CsAuTe3 [C2/c] by r2SCAN+rVV10 → calculated least direct gap with spin-orbit coupling 1.00 eV